Calculated properties

| Crystal | Symmetry | Functional | Highest conduction- or valence-band effective mass m* in any direction [mₑ] |
|---|---|---|---|
| In2SnTe | I-42d | r2SCAN+rVV10 | 0.497 |
| Ag2SnTe2Se | Cmc21 | r2SCAN+rVV10 | 1.72 |
| K₂SnTe₂ | Cmc2₁, No. 36 | r2SCAN+rVV10 | 2.58 |
| Bi₂Sn₃Te₆ | R3̄m, No. 166 | r2SCAN+rVV10 | 1.24 |